First-principles data

When the W/o-Hf0.5Zr0.5O2/W stack in short circuit ((001)-oriented Pca2_1 film, (110)-oriented metal) (8 cation planes thick, ordered alloy, bcc W strained to fit the film, abrupt single-domain model, polarization counted from cubic fluorite, with 1/2 N added for each outermost cation at its top interface, polarized toward the top interface, at the interface that the polarization points away from) is calculated with r2SCAN+rVV10 (remark: not checked against measurements), the number of contacts from film Hf to electrode W, normalized by interface area is 15.1 per nm², the closest Hf(film)···W(electrode) contact is 2.95 Å and the mean contact distance d(Hf_film–W_electrode) is 3.52 Å.